With rev-vdW-DF2, we obtain for substitutional Mo at a top-layer Co site of the Co/Si-terminated CoSi2(110) surface a vertical position of Mo above the clean surface's outermost atoms of 0.44 Å, a distance of Mo from the ideal lattice position of 0.47 Å, a d_min(Mo–Si) of 2.45 Å, a net Bader charge of Mo of 0.03 e and a maximum host-atom displacement of 0.34 Å.